Relaxed structures from a DFT study of interstitial F at the coincidence interface of Si-terminated NiSi2(111) with O-terminated α-quartz SiO2(0001)

They can include metastable forms and reference structures, such as a clean host or a free molecule. Learned potentials proposed many of the starting structures, and made any amorphous part.

A periodic cell (FNi37O48Si94), relaxed in r2SCAN with the first 33 atoms held:
180
Lattice="9.52 3.2978 0 -7.616 6.5957 0 -0.1953 -0.3357 27.5296" pbc="T T T"
Si -4.753 6.442 22.61
Si -0.022 7.899 22.603
Si -1.244 3.285 22.786
Si 3.394 4.51 22.949
O 3.27 1.289 23.214
O 0.032 6.485 23.381
O -1.68 4.636 23.582
O -0.311 2.35 23.738
O 7.643 2.522 23.679
O -5.038 5.407 23.823
O 2.839 5.8 23.769
O 3.867 3.497 24.172
Si -0.934 5.776 24.534
Si 3.783 1.877 24.675
Si 0.15 2.378 25.323
Si 2.154 5.787 25.291
Si 0.15 8.963 25.319
Si -5.512 5.615 25.396
Si 5.957 5.669 25.535
Ni -1.815 7.686 25.906
Ni 2.075 1.288 26.141
Ni 4.016 4.518 26.146
Ni 0.282 4.607 26.116
Ni 2.062 7.893 26.2
Ni -1.741 1.216 26.251
Ni -3.65 4.499 26.314
Si 5.871 3.309 26.742
Si 0.188 0.184 26.756
Si 2.116 3.443 26.841
Si -1.652 3.479 26.819
Si -3.659 6.703 26.821
Si 3.953 6.721 26.774
Si 0.157 6.785 26.802
Si -1.55 8.145 0.719
Si 4.193 4.834 0.844
Si 0.422 4.902 0.846
Si -1.512 1.601 0.925
Si 2.296 1.606 0.858
Si 2.287 8.201 0.894
Si -3.374 4.921 0.962
Ni 6.101 3.747 1.63
Ni 4.211 7.057 1.632
Ni 0.393 0.511 1.7
Ni -1.469 3.799 1.716
Ni 2.301 3.792 1.724
Ni -3.421 7.111 1.708
Ni 0.367 7.107 1.668
Si 4.202 2.692 2.428
Si -5.325 5.982 2.398
Si -1.506 6.01 2.427
Si 2.281 6.004 2.391
Si 6.121 5.971 2.385
Si 0.389 9.293 2.402
Si 0.411 2.694 2.451
Si 6.094 3.801 3.948
Si 0.386 0.513 4.01
Si -1.493 3.818 4.011
Si 2.302 3.796 4.009
Si -3.416 7.099 3.995
Si 0.391 7.118 3.969
Si 4.196 7.094 3.957
Ni 7.99 2.721 4.737
Ni -5.324 5.981 4.743
Ni 2.288 6.016 4.723
Ni 6.104 6.008 4.713
Ni 0.399 2.706 4.796
Ni 4.211 2.696 4.762
Ni -1.498 6.019 4.762
Si -1.542 1.625 5.526
Si 2.308 1.569 5.525
Si -3.41 4.904 5.511
Si 0.418 4.927 5.54
Si 4.197 4.916 5.467
Si -1.505 8.208 5.543
Si 2.283 8.204 5.502
Si 0.391 2.711 7.112
Si 4.202 2.669 7.08
Si 7.967 2.745 7.075
Si -1.461 6.053 7.093
Si 2.369 6.078 7.128
Si 6.013 6.084 7.129
Si -5.321 5.895 7.171
Ni 4.191 4.833 7.705
Ni -1.564 1.641 7.813
Ni 2.297 1.574 7.809
Ni 0.43 4.934 7.834
Ni -3.309 4.98 7.782
Ni 2.191 8.259 7.76
Ni -1.502 8.225 7.874
Si 0.363 0.514 8.552
Si -1.497 3.827 8.556
Si 2.318 3.797 8.559
Si 6.059 3.829 8.618
Si -3.397 7.116 8.62
Si 0.403 7.135 8.648
Ni 4.197 7.152 8.79
Si 4.149 5.164 9.962
Si -1.528 1.567 10.143
Si -3.496 4.843 10.139
Si 2.446 8.159 10.127
Si 2.366 1.65 10.162
Si 0.368 4.976 10.187
Si -1.506 8.27 10.298
Ni 0.44 0.522 10.787
Ni -1.514 3.791 10.792
Ni 2.28 3.885 10.809
Ni 5.994 3.888 10.879
Ni -3.376 7.08 10.882
Ni 0.452 7.214 10.922
Ni 4.269 7.23 11.389
Si 0.432 2.703 11.544
Si -5.325 6.107 11.611
Si -3.32 2.715 11.737
Si 7.993 2.851 11.72
Si -1.434 6.031 11.691
Si 2.186 6.011 11.717
Si 4.094 2.683 11.76
Ni 4.119 4.966 12.219
Si -1.338 3.036 13.089
Si 3.998 6.837 13.595
Si 7.978 4.058 13.795
Si 3.379 2.049 13.89
Si -0.868 5.184 13.87
F -5.121 7.285 13.884
O 2.85 7.697 14.389
O 0.668 5.051 14.463
O -0.286 0.181 14.664
O 2.412 3.064 14.692
O 5.129 6.512 14.743
O 4.697 1.679 14.751
O 6.68 4.238 14.803
O -1.687 5.93 15.04
Si 2.125 8.731 15.412
Si 1.392 4.017 15.497
Si 5.979 5.447 15.646
Si -2.518 7.092 15.776
O 0.806 8.051 16.057
O 0.267 3.108 16.251
O -3.844 6.397 16.33
O -2.385 3.019 16.381
O 2.285 4.862 16.555
O -6.398 5.849 16.599
O 4.959 4.73 16.663
O -1.661 7.763 16.954
Si -1.026 3.213 17.244
Si -4.999 6.035 17.369
Si -0.143 8.125 17.365
Si 3.583 4.593 17.5
O -0.923 4.672 17.93
O 7.476 2.987 18.053
O 3.476 3.098 18.098
O -4.589 4.644 18.09
O -1.031 2.085 18.397
O 0.349 6.994 18.402
O -5.167 7.243 18.418
O 3.612 5.693 18.675
Si -0.316 5.674 19.053
Si 3 1.97 19.157
Si 7.898 4.085 19.164
Si 4.227 7.067 19.257
O 3.044 7.973 19.844
O 0.893 5.001 19.889
O -1.581 6.106 19.95
O 1.759 2.527 20.021
O -0.442 0.209 20.081
O 4.281 1.567 20.056
O 6.613 4.449 20.094
O -4.199 3.409 20.387
Si 1.121 3.737 20.875
Si -2.455 7.083 20.881
Si 2.304 8.978 20.854
Si 5.886 5.416 21.182
O -0.364 3.451 21.44
O -3.472 6.09 21.677
O -6.114 6.464 21.738
O 1.278 8.044 21.677
O -1.424 7.954 21.786
O 4.631 4.723 21.941
O 2.134 3.997 22.096
O -2.603 2.55 22.336

A periodic cell (Ni37O48Si94), relaxed in r2SCAN with the first 33 atoms held:
179
Lattice="9.52 3.2978 0 -7.616 6.5957 0 -0.1953 -0.3357 27.5296" pbc="T T T"
Si -4.753 6.442 22.61
Si -0.022 7.899 22.603
Si -1.244 3.285 22.786
Si 3.394 4.51 22.949
O 3.27 1.289 23.214
O 0.032 6.485 23.381
O -1.68 4.636 23.582
O -0.311 2.35 23.738
O 7.643 2.522 23.679
O -5.038 5.407 23.823
O 2.839 5.8 23.769
O 3.867 3.497 24.172
Si -0.934 5.776 24.534
Si 3.783 1.877 24.675
Si 0.15 2.378 25.323
Si 2.154 5.787 25.291
Si 0.15 8.963 25.319
Si -5.512 5.615 25.396
Si 5.957 5.669 25.535
Ni -1.815 7.686 25.906
Ni 2.075 1.288 26.141
Ni 4.016 4.518 26.146
Ni 0.282 4.607 26.116
Ni 2.062 7.893 26.2
Ni -1.741 1.216 26.251
Ni -3.65 4.499 26.314
Si 5.871 3.309 26.742
Si 0.188 0.184 26.756
Si 2.116 3.443 26.841
Si -1.652 3.479 26.819
Si -3.659 6.703 26.821
Si 3.953 6.721 26.774
Si 0.157 6.785 26.802
Si -1.537 8.164 0.719
Si 0.436 4.924 0.847
Si 4.208 4.856 0.845
Si -1.494 1.627 0.927
Si 2.31 1.629 0.858
Si 2.301 8.226 0.894
Si -3.357 4.947 0.963
Ni 6.12 3.771 1.634
Ni 4.228 7.085 1.634
Ni 0.411 0.538 1.703
Ni -1.451 3.826 1.72
Ni 2.319 3.82 1.726
Ni -3.404 7.14 1.71
Ni 0.383 7.133 1.671
Si 4.22 2.722 2.436
Si -5.306 6.014 2.404
Si -1.489 6.04 2.432
Si 2.299 6.034 2.395
Si 6.139 5.999 2.387
Si 0.41 9.321 2.409
Si 0.431 2.723 2.456
Si 0.418 0.56 4.012
Si 2.332 3.846 4.012
Si 6.125 3.844 3.953
Si -1.462 3.864 4.016
Si 4.227 7.141 3.961
Si -3.388 7.15 3.999
Si 0.417 7.164 3.973
Ni 8.027 2.769 4.746
Ni 2.316 6.069 4.729
Ni 6.138 6.053 4.715
Ni 0.435 2.756 4.803
Ni 4.239 2.751 4.773
Ni -5.291 6.033 4.753
Ni -1.473 6.068 4.77
Si 2.341 1.623 5.542
Si -1.504 1.676 5.531
Si -3.381 4.952 5.518
Si 0.447 4.981 5.545
Si 4.228 4.975 5.474
Si -1.472 8.263 5.547
Si 2.32 8.258 5.516
Si 0.439 2.784 7.122
Si 4.244 2.752 7.092
Si 8.022 2.813 7.084
Si -1.427 6.126 7.103
Si 6.072 6.149 7.126
Si 2.402 6.153 7.134
Si -5.278 5.976 7.181
Ni 4.237 4.932 7.713
Ni -1.505 1.71 7.817
Ni 2.345 1.654 7.837
Ni -3.276 5.04 7.787
Ni 0.469 5.01 7.837
Ni 2.248 8.33 7.779
Ni -1.457 8.305 7.872
Si 0.423 0.583 8.585
Si -1.458 3.905 8.564
Si 2.363 3.882 8.568
Si 6.111 3.913 8.611
Si -3.349 7.182 8.627
Si 0.452 7.219 8.653
Ni 4.244 7.266 8.9
Si 4.203 5.261 9.958
Si -1.45 1.677 10.144
Si 2.446 1.719 10.193
Si -3.453 4.991 10.182
Si 0.417 5.086 10.197
Si 2.522 8.312 10.187
Si -1.437 8.396 10.292
Ni 0.51 0.643 10.821
Ni -1.465 3.9 10.79
Ni 2.337 4.003 10.815
Ni 6.059 4.033 10.865
Ni -3.257 7.197 10.872
Ni 0.508 7.322 10.919
Si 0.482 2.823 11.543
Ni 4.329 7.561 11.531
Si 4.175 2.835 11.738
Si -3.302 2.884 11.722
Si 8.05 2.948 11.686
Si -1.352 6.133 11.725
Si 2.261 6.164 11.698
Si -5.218 6.528 12.091
Ni 4.181 5.14 12.189
Si -1.325 3.063 13.069
Si 3.189 1.761 13.601
Si 4.033 6.966 13.65
Si 8.014 4.093 13.765
Si -0.831 5.156 13.887
O 2.181 2.658 14.546
O 0.703 4.929 14.455
O 2.845 7.706 14.492
O -3.128 7.978 14.523
O -0.248 0.219 14.643
O 6.693 4.22 14.747
O 5.097 6.462 14.79
O -1.665 5.836 15.093
Si 1.4 3.793 15.405
Si 2.074 8.766 15.444
Si 6 5.4 15.637
Si -2.62 6.99 15.685
O 0.705 8.109 15.991
O -2.365 2.982 16.345
O 0.275 3.022 16.296
O 2.433 4.612 16.348
O -3.929 6.294 16.289
O 5.058 4.637 16.693
O -6.504 5.885 16.679
O -1.792 7.811 16.799
Si -1.035 3.137 17.254
Si -0.275 8.104 17.279
Si 3.631 4.471 17.429
Si -5.056 5.989 17.382
O -4.664 4.569 18.046
O -0.971 4.577 17.971
O 7.36 2.918 18.058
O 3.519 3.007 18.088
O 0.234 6.926 18.255
O -1.088 1.995 18.388
O -5.13 7.175 18.465
O 3.537 5.618 18.563
Si -0.367 5.643 19.026
Si 2.995 1.935 19.174
Si 7.893 3.978 19.156
Si 4.208 6.944 19.204
O -0.37 0.082 19.95
O 0.863 5.032 19.883
O -1.616 6.119 19.923
O 3.077 7.817 19.922
O 1.736 2.549 19.978
O 4.245 1.572 20.125
O -4.148 3.251 20.247
O 6.685 4.303 20.195
Si 2.339 8.909 20.835
Si 1.116 3.756 20.856
Si -2.465 7.074 20.898
Si 5.917 5.344 21.177
O -0.358 3.455 21.442
O -3.463 6.066 21.698
O -6.099 6.443 21.708
O 1.276 8.046 21.683
O -1.423 7.941 21.789
O 4.643 4.714 21.954
O 2.147 4.009 22.065
O -2.607 2.567 22.326

A periodic cell (FNi37O48Si94), relaxed in r2SCAN with the first 33 atoms held:
180
Lattice="9.52 3.2978 0 -7.616 6.5957 0 -0.1953 -0.3357 27.5296" pbc="T T T"
Si -4.753 6.442 22.61
Si -0.022 7.899 22.603
Si -1.244 3.285 22.786
Si 3.394 4.51 22.949
O 3.27 1.289 23.214
O 0.032 6.485 23.381
O -1.68 4.636 23.582
O -0.311 2.35 23.738
O 7.643 2.522 23.679
O -5.038 5.407 23.823
O 2.839 5.8 23.769
O 3.867 3.497 24.172
Si -0.934 5.776 24.534
Si 3.783 1.877 24.675
Si 0.15 2.378 25.323
Si 2.154 5.787 25.291
Si 0.15 8.963 25.319
Si -5.512 5.615 25.396
Si 5.957 5.669 25.535
Ni -1.815 7.686 25.906
Ni 2.075 1.288 26.141
Ni 4.016 4.518 26.146
Ni 0.282 4.607 26.116
Ni 2.062 7.893 26.2
Ni -1.741 1.216 26.251
Ni -3.65 4.499 26.314
Si 5.871 3.309 26.742
Si 0.188 0.184 26.756
Si 2.116 3.443 26.841
Si -1.652 3.479 26.819
Si -3.659 6.703 26.821
Si 3.953 6.721 26.774
Si 0.157 6.785 26.802
Si -1.508 8.14 0.721
Si 4.242 4.825 0.839
Si 0.466 4.894 0.845
Si -1.458 1.592 0.922
Si 2.344 1.604 0.854
Si 2.338 8.191 0.893
Si -3.323 4.915 0.959
Ni 6.161 3.74 1.63
Ni 4.269 7.045 1.626
Ni 0.451 0.501 1.688
Ni -1.421 3.787 1.707
Ni 2.357 3.791 1.721
Ni -3.369 7.105 1.704
Ni 0.426 7.098 1.669
Si 0.468 2.688 2.432
Si 4.262 2.689 2.422
Si -5.266 5.967 2.391
Si -1.447 5.999 2.414
Si 2.345 5.997 2.4
Si 6.178 5.959 2.391
Si 0.453 9.283 2.4
Si 6.19 3.785 3.949
Si 0.48 0.497 3.991
Si -1.413 3.797 3.999
Si 2.399 3.796 4.003
Si -3.322 7.086 3.988
Si 0.488 7.103 3.969
Si 4.29 7.07 3.951
Ni -5.227 5.954 4.724
Ni -1.405 5.997 4.741
Ni 2.392 6.009 4.743
Ni 6.194 5.982 4.73
Ni 0.485 9.302 4.734
Ni 0.49 2.698 4.761
Ni 4.31 2.691 4.753
Si -1.431 1.612 5.519
Si 2.401 1.554 5.461
Si -3.309 4.882 5.507
Si 0.518 4.911 5.523
Si 4.296 4.899 5.508
Si -1.397 8.19 5.512
Si 2.393 8.192 5.527
Si 0.526 2.709 7.071
Si 4.347 2.667 7.067
Si -5.176 5.848 7.143
Si -1.316 6.017 7.067
Si 0.501 9.322 7.067
Si 2.533 6.08 7.161
Si 6.143 6.052 7.154
Ni 2.427 1.54 7.705
Ni -1.392 1.63 7.801
Ni 4.328 4.806 7.772
Ni -3.158 4.943 7.778
Ni 0.582 4.925 7.815
Ni -1.352 8.19 7.816
Ni 2.342 8.259 7.808
Si 2.445 3.773 8.54
Si 0.521 0.509 8.577
Si -1.329 3.817 8.557
Si 6.238 3.801 8.567
Si -3.249 7.089 8.551
Si 0.552 7.117 8.636
Ni 4.355 7.11 8.795
Si 2.514 1.618 9.931
Si -1.312 1.571 10.138
Si -3.346 4.842 10.141
Si 4.321 5.12 10.14
Si 0.55 4.967 10.188
Si -1.278 8.236 10.22
Si 2.646 8.153 10.192
Ni 0.635 0.527 10.834
Ni -1.314 3.789 10.785
Ni 2.45 3.865 10.787
Ni 6.228 3.872 10.806
Ni -3.186 7.08 10.797
Ni 0.651 7.193 10.903
Si 4.393 2.755 11.449
Ni 4.437 7.184 11.394
Si -3.185 2.712 11.642
Si 0.584 2.712 11.681
Si 8.164 2.835 11.73
Si -1.251 6.034 11.66
Si 2.43 5.969 11.78
Si -5.097 6.075 11.761
Ni 2.549 1.674 12.144
Si -1.332 3.047 13.08
Si 3.836 6.955 13.522
Si 7.998 4.097 13.805
F 3.918 3.981 13.948
Si -0.858 5.17 13.879
Si 3.311 2.476 14.029
O 2.822 7.896 14.38
O 0.64 4.946 14.539
O 4.924 6.374 14.588
O 4.543 1.636 14.675
O 6.639 4.244 14.732
O -0.309 0.309 14.781
O -1.756 5.932 14.977
O 2.123 2.692 15.119
Si 5.805 5.387 15.547
Si 2.047 8.811 15.47
Si 1.214 3.906 15.669
Si -2.653 7.065 15.691
O 0.696 8.093 16.001
O -3.98 6.335 16.219
O -2.65 3.02 16.358
O -0.021 3.135 16.363
O 4.812 4.642 16.571
O 2.13 4.789 16.675
O -6.514 5.818 16.721
O -1.793 7.724 16.883
Si -1.336 3.185 17.297
Si -0.267 8.04 17.306
Si -5.048 6.003 17.366
Si 3.503 4.545 17.511
O 7.35 2.836 18.118
O 3.462 3.067 18.145
O -4.603 4.619 18.075
O -1.246 4.606 18.056
O 0.251 6.829 18.233
O -1.307 2.002 18.387
O -5.125 7.201 18.43
O 3.615 5.663 18.66
Si -0.407 5.593 19.033
Si 2.998 1.931 19.188
Si 7.826 3.953 19.182
Si 4.27 7.012 19.249
O 0.853 4.899 19.78
O 3.118 7.89 19.933
O -0.384 0.139 19.961
O -1.516 6.149 20.047
O 4.28 1.559 20.093
O 1.744 2.456 20.057
O 6.626 4.258 20.234
O -4.091 3.308 20.296
Si 2.328 8.952 20.838
Si 1.116 3.71 20.853
Si -2.454 7.095 20.931
Si 5.915 5.352 21.196
O -0.364 3.454 21.444
O 1.25 8.058 21.646
O -3.475 6.073 21.688
O -6.123 6.467 21.743
O -1.461 7.98 21.857
O 4.63 4.74 21.958
O 2.141 4.03 22.055
O -2.599 2.542 22.35

A periodic cell (Ni37O48Si94), relaxed in r2SCAN with the first 33 atoms held:
179
Lattice="9.52 3.2978 0 -7.616 6.5957 0 -0.1953 -0.3357 27.5296" pbc="T T T"
Si -4.753 6.442 22.61
Si -0.022 7.899 22.603
Si -1.244 3.285 22.786
Si 3.394 4.51 22.949
O 3.27 1.289 23.214
O 0.032 6.485 23.381
O -1.68 4.636 23.582
O -0.311 2.35 23.738
O 7.643 2.522 23.679
O -5.038 5.407 23.823
O 2.839 5.8 23.769
O 3.867 3.497 24.172
Si -0.934 5.776 24.534
Si 3.783 1.877 24.675
Si 0.15 2.378 25.323
Si 2.154 5.787 25.291
Si 0.15 8.963 25.319
Si -5.512 5.615 25.396
Si 5.957 5.669 25.535
Ni -1.815 7.686 25.906
Ni 2.075 1.288 26.141
Ni 4.016 4.518 26.146
Ni 0.282 4.607 26.116
Ni 2.062 7.893 26.2
Ni -1.741 1.216 26.251
Ni -3.65 4.499 26.314
Si 5.871 3.309 26.742
Si 0.188 0.184 26.756
Si 2.116 3.443 26.841
Si -1.652 3.479 26.819
Si -3.659 6.703 26.821
Si 3.953 6.721 26.774
Si 0.157 6.785 26.802
Si -1.513 8.141 0.722
Si 4.234 4.827 0.841
Si 0.459 4.896 0.846
Si -1.465 1.594 0.924
Si 2.337 1.604 0.856
Si 2.331 8.194 0.892
Si -3.331 4.916 0.96
Ni 6.153 3.742 1.63
Ni 4.26 7.046 1.628
Ni 0.444 0.503 1.693
Ni -1.429 3.789 1.71
Ni 2.348 3.791 1.723
Ni -3.375 7.106 1.708
Ni 0.418 7.1 1.671
Si 0.46 2.688 2.436
Si 4.254 2.691 2.423
Si -5.275 5.969 2.392
Si -1.454 6.001 2.419
Si 2.336 5.999 2.402
Si 6.169 5.961 2.393
Si 0.443 9.285 2.403
Si 0.465 0.501 3.995
Si -1.427 3.802 4.004
Si 2.384 3.796 4.007
Si 6.176 3.79 3.951
Si -3.336 7.089 3.993
Si 0.474 7.106 3.972
Si 4.274 7.074 3.954
Ni -5.242 5.958 4.728
Ni -1.418 6.002 4.75
Ni 2.377 6.009 4.746
Ni 6.177 5.988 4.731
Ni 0.467 9.306 4.737
Ni 0.474 2.702 4.767
Ni 4.298 2.695 4.755
Si -1.45 1.615 5.522
Si 2.388 1.56 5.458
Si -3.325 4.886 5.511
Si 0.504 4.914 5.532
Si 4.281 4.902 5.515
Si -1.413 8.195 5.522
Si 2.375 8.194 5.523
Si 0.504 2.711 7.078
Si 4.325 2.671 7.072
Si -1.335 6.024 7.077
Si 0.477 9.327 7.071
Si -5.2 5.854 7.151
Si 2.51 6.078 7.165
Si 6.117 6.059 7.157
Ni 2.409 1.548 7.703
Ni -1.423 1.636 7.804
Ni 4.307 4.807 7.782
Ni 0.561 4.924 7.827
Ni -3.181 4.951 7.781
Ni -1.374 8.2 7.83
Ni 2.317 8.258 7.799
Si 0.495 0.512 8.558
Si -1.356 3.821 8.56
Si 2.426 3.776 8.56
Si 6.212 3.807 8.591
Si -3.27 7.097 8.562
Si 0.53 7.118 8.646
Ni 4.326 7.114 8.797
Si 2.481 1.616 9.931
Si -1.354 1.568 10.139
Si -3.377 4.846 10.139
Si 0.52 4.957 10.201
Si 4.279 5.107 10.152
Si 2.605 8.132 10.186
Si -1.319 8.243 10.237
Ni 0.582 0.509 10.799
Ni -1.357 3.791 10.792
Ni 2.417 3.84 10.814
Ni 6.192 3.875 10.839
Ni -3.227 7.097 10.807
Ni 0.617 7.177 10.914
Ni 4.4 7.168 11.387
Si 4.361 2.774 11.545
Si -3.215 2.721 11.652
Si 0.53 2.7 11.658
Si 8.142 2.821 11.728
Si -5.139 6.045 11.694
Si -1.298 6.038 11.659
Si 2.395 5.936 11.822
Ni 2.472 1.619 12.139
Si -1.344 3.044 13.098
Si 3.789 6.89 13.514
Si 7.976 4.072 13.794
Si -0.89 5.193 13.866
Si 3.079 2.051 14.068
O 2.866 7.895 14.413
O 0.606 5.083 14.571
O 4.871 6.23 14.555
O 4.49 1.637 14.736
O 6.611 4.172 14.736
O -0.315 0.302 14.775
O -1.817 5.915 14.978
O 2.362 3.082 15.058
Si 5.813 5.342 15.549
Si 2.052 8.809 15.469
Si 1.244 4.076 15.675
Si -2.653 7.051 15.736
O 0.705 8.085 16.006
O -2.596 2.983 16.302
O 0.074 3.143 16.3
O -3.996 6.353 16.267
O 4.808 4.643 16.598
O -6.529 5.848 16.733
O 2.109 4.919 16.757
O -1.775 7.725 16.895
Si -1.267 3.176 17.229
Si -0.249 8.057 17.316
Si -5.071 5.989 17.402
Si 3.496 4.557 17.542
O -1.186 4.609 17.976
O 7.36 2.866 18.102
O 3.398 3.05 18.104
O -4.626 4.584 18.066
O -1.233 2.005 18.332
O 0.258 6.86 18.263
O -5.138 7.172 18.482
O 3.661 5.616 18.741
Si -0.408 5.595 19.013
Si 2.984 1.931 19.192
Si 7.841 3.989 19.16
Si 4.261 7.012 19.279
O 0.84 4.904 19.78
O 3.088 7.906 19.902
O -0.401 0.158 19.977
O -1.566 6.121 19.99
O 4.288 1.581 20.076
O 1.738 2.463 20.064
O 6.622 4.335 20.177
O -4.109 3.368 20.355
Si 2.318 8.962 20.838
Si 1.109 3.718 20.857
Si -2.457 7.092 20.904
Si 5.909 5.376 21.2
O -0.372 3.456 21.439
O -3.479 6.085 21.675
O -6.119 6.464 21.735
O 1.256 8.059 21.651
O -1.441 7.964 21.817
O 4.631 4.732 21.949
O 2.137 4.039 22.053
O -2.595 2.531 22.356

A slab (FNi37O48Si94), relaxed in r2SCAN with the first 33 atoms held:
180
Lattice="9.52 3.2978 0 -7.616 6.5957 0 0 0 39.83" pbc="T T F"
Si -4.753 6.442 14.971
Si -0.022 7.899 14.964
Si -1.244 3.285 15.147
Si 3.394 4.51 15.31
O 3.27 1.289 15.575
O 0.032 6.485 15.743
O -1.68 4.636 15.944
O 0.027 9.118 16.041
O -0.311 2.35 16.1
O 2.839 5.8 16.13
O -5.038 5.407 16.185
O 3.867 3.497 16.533
Si -0.934 5.776 16.896
Si 3.783 1.877 17.036
Si 0.15 2.378 17.685
Si 2.154 5.787 17.652
Si 0.15 8.963 17.681
Si -5.512 5.615 17.757
Si 5.957 5.669 17.897
Ni -1.815 7.686 18.267
Ni 2.075 1.288 18.502
Ni 4.016 4.518 18.508
Ni 0.282 4.607 18.478
Ni 7.779 4.514 18.612
Ni 2.062 7.893 18.561
Ni -3.65 4.499 18.675
Si 0.188 0.184 19.118
Si 5.871 3.309 19.104
Si 3.953 6.721 19.136
Si 2.116 3.443 19.202
Si -1.652 3.479 19.181
Si -3.659 6.703 19.183
Si 0.157 6.785 19.164
O 6.503 5.011 6.495
O -1.648 6.486 6.516
O 3.004 8.059 6.519
O 1.887 3.216 6.592
O 7.276 3.979 7.47
O 2.559 2.167 7.619
O 3.392 6.955 7.63
O -1.042 5.513 7.652
Si 6.288 5.11 8.094
Si -2.114 6.67 8.055
Si 2.561 8.288 8.059
Si 1.567 3.33 8.174
O -3.587 6.29 8.526
O 1.036 8.227 8.509
O 0.146 2.901 8.767
O 4.923 4.63 8.77
O -2.54 3.003 8.943
O -6.201 6.041 9.007
O -1.562 7.873 8.977
O 2.241 4.489 9.078
Si -4.742 6.313 9.647
Si -0.116 8.203 9.631
Si -1.125 3.187 9.721
Si 3.684 4.716 9.794
O -0.958 4.677 10.321
O 2.787 1.163 10.357
O 7.376 3.03 10.394
O 3.728 6.166 10.5
O -4.406 5.141 10.721
O 0.258 7.031 10.685
O -1.154 2.128 10.944
O 3.831 3.554 10.915
Si -0.328 5.708 11.4
Si 3.159 2.215 11.523
Si 4.382 7.235 11.52
Si 7.894 4.019 11.57
O 0.895 5.061 12.249
O 1.781 2.592 12.296
O 9.179 3.382 12.291
O -1.572 6.13 12.329
O 3.162 7.854 12.353
O 4.248 1.548 12.496
O 5.443 6.533 12.515
O 6.689 4.24 12.638
Si 1.129 3.766 13.206
Si 2.35 8.929 13.214
Si -2.461 7.068 13.275
Si 5.915 5.358 13.522
O -0.341 3.456 13.807
O 1.265 8.056 14.029
O -3.472 6.053 14.057
O -6.124 6.485 14.111
O -1.445 7.942 14.191
O 4.626 4.773 14.31
O 2.151 3.993 14.433
O -2.618 2.596 14.679
Si -1.745 7.787 20.62
Si 0.227 4.542 20.742
Si 4.002 4.474 20.738
Si 2.104 1.247 20.753
Si 7.818 4.533 20.819
Si 2.093 7.834 20.788
Si -3.572 4.549 20.857
Ni 5.909 3.386 21.524
Ni 4.012 6.689 21.528
Ni 0.203 0.143 21.589
Ni -1.667 3.431 21.598
Ni 2.107 3.436 21.614
Ni -3.62 6.738 21.598
Ni 0.173 6.745 21.567
Si 0.215 2.33 22.328
Si 4.006 2.324 22.299
Si -5.52 5.609 22.295
Si -1.701 5.639 22.311
Si 2.084 5.639 22.293
Si 5.926 5.608 22.276
Si 0.198 8.931 22.296
Si 5.9 3.423 23.845
Si 0.199 0.136 23.9
Si -1.688 3.436 23.895
Si 2.11 3.428 23.903
Si -3.611 6.705 23.888
Si 0.197 6.745 23.874
Si 4 6.708 23.857
Ni 4.014 2.304 24.627
Ni -5.515 5.587 24.643
Ni -1.692 5.629 24.644
Ni 2.087 5.644 24.645
Ni 5.911 5.629 24.607
Ni 0.187 8.951 24.634
Ni 0.206 2.338 24.666
Si 4.003 4.527 25.346
Si 2.103 1.187 25.391
Si -3.598 4.518 25.418
Si 0.218 4.541 25.45
Si 7.794 4.558 25.423
Si -1.695 7.821 25.408
Si 2.085 7.831 25.422
Si 4.002 2.249 26.946
Si 0.197 2.33 26.988
Si -1.649 5.634 26.974
Si 5.813 5.683 27.027
Si 0.174 8.969 26.969
Si -5.514 5.467 27.068
Si 2.191 5.685 27.065
Ni 4.004 4.394 27.586
Ni 2.082 1.157 27.663
Ni -3.486 4.57 27.701
Ni 7.794 4.584 27.717
Ni -1.679 7.818 27.713
Ni 1.986 7.88 27.703
Ni 0.228 4.531 27.762
Si 2.119 3.379 28.429
Si 5.899 3.436 28.446
Si 0.173 0.13 28.497
Si -3.602 6.728 28.469
Si -1.681 3.442 28.581
Si 0.205 6.72 28.565
Ni 3.993 6.704 28.628
Si 3.964 4.678 29.861
Si 2.11 1.207 29.993
Si -3.778 4.437 30.02
Si 0.188 4.534 30.138
Si 7.842 4.493 30.051
Si 2.245 7.731 30.051
Si -1.683 7.836 30.068
Ni 2.108 3.408 30.655
Ni 5.881 3.442 30.677
Ni -3.606 6.679 30.728
Ni 0.234 0.104 30.772
Ni -1.725 3.392 30.924
Ni 0.225 6.749 30.852
Ni 3.962 6.632 31.166
Si 3.945 2.181 31.514
Si -5.524 5.712 31.616
Si -1.693 5.699 31.55
Si 0.185 8.96 31.608
Si 0.343 2.236 31.747
Si 5.941 5.581 31.657
Si 1.978 5.522 31.809
Ni 4.086 4.259 32.165
Si 2.028 3.521 33.138
Si 4.754 7.423 33.118
Si -1.569 2.153 33.162
Si 6.299 3.588 33.156
Si -2.398 4.283 33.24
F 4.082 7.058 34.519
